Calculated properties

Calculations on CuSe (space group #63) with PBEsol yield a longest distance from Se to its first shell of neighbours of 2.448 Å.